formula & space group & case & theory & n_BSE(589 nm) & measured \\
\hline
Al2ZnGeO6 & #146 & at the lattice parameters of Sc2ZnGeO6 & HSE06+BSE & 1.990 & - \\
GaAl6BN8 & #115 & biaxially strained by -1% in the (001) plane & HSE06+BSE & 2.236 & - \\
AlB3N4 & #6 & - & HSE06+BSE & 2.335 & - \\
B1 zinc oxide & - & - & HSE06+BSE & 2.212 & ZnO (wurtzite, P63mc): refractive index 2 (300 K) \\
Cd4SiGeO8 & F-43m & on the lattice of Zn4SiGeO8 & HSE06+BSE & 1.944 & - \\
Mg5ZnO6 & #123 & - & HSE06+BSE & 1.863 & - \\
Y2LuAlO6 & #148 & - & HSE06+BSE & 2.085 & - \\
alumina & #194 & at the lattice parameters of Ga2O3 & HSE06+BSE & 1.789 & unstrained Al2O3 (phase not stated): refractive index 1.76 (mean index) \\
InAl3N4 & Pm & -2% biaxial strain in the (010) plane & HSE06+BSE & 2.305 & - \\
PbGeSi2O8 & #71 & - & HSE06+BSE & 2.045 & - \\
triclinic CaGe2O5 & - & biaxially strained by +2% in the (100) plane & HSE06+BSE & 1.909 & - \\
B3 beryllium selenide & - & (110) biaxial strain, ε_∥ = +1.6%, ε_⊥ = 0 & HSE06+BSE & 2.637 & - \\
aluminum nitride & #136 & biaxially strained by +2% in the (110) plane & HSE06+BSE & 2.185 & unstrained AlN (wurtzite, P63mc): refractive index 2.15 (300 K, infrared) \\
GaAl2P3 & #156 & P = 2 GPa & HSE06+BSE & 3.234 & - \\
SrIn2SnO6 & R-3 & - & HSE06+BSE & 1.953 & - \\
wurtzite ZnSe & P63mc & - & G0W0+BSE & 2.686 & ZnSe (F-43m): refractive index 2.61 (at 600 nm) \\
ordered Al0.5Ga0.5N & #115 & 3/3 superlattice & G0W0+BSE & 2.213 & - \\
wurtzite AlAs & P63mc & +1.2% uniaxial strain along [0001] & G0W0+BSE & 3.241 & unstrained AlAs (zincblende, F-43m): refractive index 3.178 (298 K, at band-gap photon energy) \\
silicon carbide & #156 & uniaxial strain ε = -3% along [11-20] & HSE06+BSE & 2.697 & unstrained SiC (α, 6H, P63mc): refractive index 2.67 \\
cubic silicon nitride & - & - & HSE06+BSE & 2.260 & Si3N4 (amorphous): refractive index 2 (at 1060 nm, 298 K) \\
Be2SSe & I-42d & - & HSE06+BSE & 2.474 & - \\
Sr2TiPbO6 & Fm-3m & - & HSE06+BSE & 2.318 & - \\
indium sulfide bromide & #12 & - & HSE06+BSE & 2.396 & - \\
YHI2 & #194 & - & HSE06+BSE & 2.646 & - \\
Ga2AlN3 & #119 & (110) biaxial strain, ε_∥ = -2.25%, ε_⊥ = 0 & HSE06+BSE & 2.311 & - \\
cadmium selenate & #31 & at the lattice parameters of MgSeO4 & HSE06+BSE & 1.931 & - \\
ordered Ga0.25Al0.75N & #12 & biaxially strained by -1% in the (001) plane & HSE06+BSE & 2.411 & - \\
Be3Zn3S5Se & #156 & - & HSE06+BSE & 2.513 & - \\
BaLu2O4 & Cmcm & - & HSE06+BSE & 2.106 & - \\
Cs2CdZrO4 & I-4 & - & HSE06+BSE & 1.966 & - \\
ordered In0.2Ga0.2Al0.6N & #44 & - & HSE06+BSE & 2.350 & - \\
Sr3Ga3Ge2SbO14 & #150 & - & HSE06+BSE & 1.885 & - \\